[r²SCAN] monoclinic Cu2HgGeSTe3 (Cm), (0 1 0) surface, film thickness 8.5 Å: ionisation energy = 5.25 eV